DFT results

Compound  System  Method  Remark  Iodine–silicon bond distance to the surface [Å]  z − z(top heavy atom of the adsorbate-free surface) [Å]
bare NiSi(010), in the setting Pnma, whose b is the shortest axis  I atom (bonded to Si of the surface) of intact adsorbed SiH2I2, coverage 0.89 per nm²  r2SCAN+rVV10  the thin slab distorts; the surface is metastable, as it has a lower form; partly dissociated, with a bond stretched by over 18%; at best metastable, as a reacted form is lower  2.62  2.4